According to DFT (PBE), B1 GaN has an energy relative to the wurtzite structure of 479.3 meV/atom.

According to PBEsol+D3(BJ), CdS [P63/mmc] (remark: doubtful: it includes the strain energy of another functional's geometry) has an energy relative to the wurtzite structure of 29.11 meV/atom.

According to r²SCAN+rVV10, AlN [P63/mmc] (remark: doubtful: it includes the strain energy of another functional's geometry) has an energy relative to the wurtzite structure of 317.9 meV/atom.

At the MACE-MPA-0 (machine-learned potential) level, BN [#194] shows an energy relative to the wurtzite structure of 1610 meV/atom.

At the r²SCAN+rVV10 level, ZnO [#136] (remark: doubtful: it includes the strain energy of another functional's geometry) shows an energy relative to the wurtzite structure of 38.50 meV/atom.

According to PET-OMAD-S (machine-learned potential), InN [#194] has an energy relative to the wurtzite structure of 333.0 meV/atom.